NaMoO₃F (space group P2₁/m) by DFT (r2SCAN) -> calculated E_gap 3.66 eV
Zr₆SnO₂F₂₂ (space group P6₃mc) by hybrid DFT (HSE06) -> calculated E_gap 6.21 eV
Rb3Mg2SnF9 (space group P-3m1) by hybrid DFT (HSE06) -> calculated E_gap 5.59 eV
Rb₂ZrF₆ (rubidium zirconium fluoride) (space group P3̄m1) by hybrid DFT (HSE06) -> calculated E_gap 9.14 eV
Ca₂Co(BO₃)₂ (space group C2/m) by r2SCAN+U -> calculated E_gap 3.67 eV
ordered LaGa₀.₅Al₀.₅O₃ (space group C2/m) by hybrid DFT (HSE06) -> calculated E_gap 5.32 eV
GdCu₂ScO₂Se₂ (space group P4mm) by hybrid DFT (HSE06) -> calculated E_gap 2.11 eV
Na₂CaUCl₈ (sodium calcium uranium chloride) (space group P2/m) by r2SCAN+U -> calculated E_gap 1.85 eV
monoclinic LaBO₃ by hybrid DFT (HSE06) -> calculated E_gap 6.26 eV
FrAg(NO₃)₂ (space group C2/m) by DFT (r2SCAN) -> calculated E_gap 3.10 eV
Pd2RuF8 (space group C2/m) by hybrid DFT (HSE06) -> calculated E_gap 2.48 eV
GaBr₂ (gallium bromide) (space group R3c) by hybrid DFT (HSE06) -> calculated E_gap 4.13 eV